With HISS + transition-state theory with r2SCAN prefactors, we obtain for two H atoms trapped in an O vacancy in low-density amorphous InGaZnO4 (ρ = 4.75 g/cm³) (averaged over sites) (remark: a learned potential made the glass; not checked against measurements; a larger cell would probably lower r2SCAN's barrier at some sites) a log10(Γ/s⁻¹) of the minimum-barrier 2 H(metal) → H(metal) + hydroxyl transition, q = 0, T = 100 °C of -8.5, a log10(Γ/s⁻¹) of the minimum-barrier 2 H(metal) → H(metal) + hydroxyl transition, q = 0, T = 250 °C of -2.3 and a log10(Γ/s⁻¹) of the minimum-barrier 2 H(metal) → H(metal) + hydroxyl transition, q = 0, T = 400 °C of 1.2.